{"compound": "LaNi2Si", "space_group": "R-3m", "system": "(11-20) surface, 4.0 Å film", "method": "r2SCAN meta-GGA", "average nearest-neighbor distance ⟨d_NN⟩ [Å]": 2.404, "slab thickness between the outermost nuclei [Å]": 1.958, "minimum interatomic distance [Å]": 2.230}
{"compound": "FeCu", "space_group": "P4/mmm", "system": "(110) surface, 3.5 Å film", "method": "DFT (PBEsol)", "average nearest-neighbor distance ⟨d_NN⟩ [Å]": 2.390, "slab thickness between the outermost nuclei [Å]": 1.711, "minimum interatomic distance [Å]": 2.339}
{"compound": "MgNb2O6", "space_group": "P-421m", "system": "(100) surface, 7.1 Å film", "method": "DFT (PBE)", "average nearest-neighbor distance ⟨d_NN⟩ [Å]": 1.887, "slab thickness between the outermost nuclei [Å]": 6.795, "minimum interatomic distance [Å]": 1.778}
{"compound": "(010)-oriented Hg₃Se₂Te₂Zn surface", "space_group": "Cm", "system": "4.4 Å film", "method": "DFT (PBEsol)", "average nearest-neighbor distance ⟨d_NN⟩ [Å]": 2.537, "slab thickness between the outermost nuclei [Å]": 2.857, "minimum interatomic distance [Å]": 2.357}